Simulation summary

At the r²SCAN level, BC8 silicon (absolute temperature 300 K) (remark: metallic, and in good metals electrons carry most of the heat; the lattice part leaves out scattering by electrons, so may be too high) shows a lattice thermal conductivity at a grain size of 100 nm of 14 W m-1 K-1 and a percent of heat-carrying phonon scattering due to four-phonon processes of 6.